First-principles data

- zinc at the coincidence-lattice interface of molybdenum (110) with the titanium-terminated (111) face of TiN, 1 solute per 0.98 nm², 14:13 surface unit cell match, twist angle 0.8°, TiN strain 0.2% and -2.7%: r²SCAN (remark: not checked against measurements; an idealized interface, with no sites tried inside the TiN) minimum segregation energy over all sites, relative to a substitutional site in bulk Mo (negative if bound) -0.33 eV
- As at the (530)[001] Σ17 symmetric tilt GB in bcc Mo, solute on the Mo site 0.5 Å away from the interface plane, boundary area of 0.87 nm² per solute atom: r²SCAN (remark: this method missed its lab check) segregation energy ΔE_seg from a bulk Mo substitutional site (negative if bound) -1.03 eV
- Mn at the coincidence interface of Mo(110) with Ti(0001), one solute atom per 1.05 nm², matched at 15:14 surface cells, rotated by 0.4°, Ti strained by 1.4% and -0.6%: RPBE (remark: not checked against measurements; an idealized interface, with no sites tried inside the Ti; the partner has distorted) minimum segregation energy over all sites, relative to a substitutional site in bulk Mo (negative if bound) -1.26 eV